First-principles data

Lead incorporated on the indium sublattice (Pb_In) (site 3 of 5) in Sr3ScIn12 (#123) (on 1 of 24 sublattice sites) was studied in r2SCAN, where its electronic density of states near the Fermi level (within about 0.4 eV) equals 0.470 states/eV per atom. the HfPt3Pd4 (010) surface (#71) (9.9 Å thick film) was studied in HSE06 (remark: doubtful: it includes the strain energy of another functional's geometry), where its surface energy γ equals 1.89 J/m^2. Within SevenNet-0 (machine-learned potential), the (11-20) surface of HgZnS2 (R3m) (4.0 Å film) is found to have a surface energy γ of 0.16 J/m^2. Cadmium incorporated on the magnesium sublattice (Cd_Mg) (next to 3 Ag, 4 Au, 6 Mg and 1 Rh) in Mg4RhAu2Ag (#166) (on 1 of 16 sublattice sites) was studied in r2SCAN, where its ΔE_sub equals 0.58 eV. Within SevenNet-0 (machine-learned potential), the PtNi2Cu3 (11-20) surface (#187) (6.4 Å thick film) is found to have a surface energy γ of 1.57 J/m^2. A neutral magnesium-site vacancy (V_Mg) (site 1 of 2) in Mg3Ga (#166) (32-atom supercell) was studied in r2SCAN, where its electronic density of states near the Fermi level (within about 0.4 eV) equals 0.352 states/eV per atom. the V5Mo (100) surface (#12) (11.0 Å thick film) was studied in PBEsol, where its electronic density of states near the Fermi level (within about 0.2 eV) equals 1.489 states/eV per atom. Within r2SCAN+rVV10, Re substituting for Mn in V2MoMn (P4/mmm) (1 in 8) is found to have a ΔE_sub of -0.80 eV. Within PBEsol, the Li4ZnN2 (11-20) surface (#166) (5.4 Å thick film) is found to have a surface energy γ of 0.89 J/m^2. ScNi2Ag (#123) was studied in r2SCAN, where its electronic density of states near the Fermi level (within about 0.4 eV) equals 0.421 states/eV per atom. Within PBEsol, HgZn2Te3 (#9) is found to have an enthalpy of formation of -0.31 eV atom⁻¹. Within r2SCAN+D3(BJ)-ATM, the α-PbO2-type SnO2 (110) surface (11.0 Å thick film) is found to have an electron affinity (EA) of 5.69 eV. Measurements on SnO2 (P42/mnm) find an electron affinity of 4.8 eV. Within r2SCAN, bromine incorporated on the iodine sublattice (Br_I) in a sheet of ThNI (12.5% Br doping) is found to have an electron affinity (EA) of 3.05 eV. Within optB88-vdW, the Cs2SiH2F4 (010) surface (#12) (5.9 Å thick film) is found to have a surface energy γ of 0.54 J/m^2. the UOS (100) surface (#129) (3.7 Å thick film) was studied in r2SCAN+SOC (remark: doubtful), where its electronic density of states near the Fermi level (within about 0.2 eV) equals 0.508 states/eV per atom. NbIr3Si2 (#123) was studied in PBEsol, where its electronic density of states near the Fermi level (within about 0.4 eV) equals 0.533 states/eV per atom.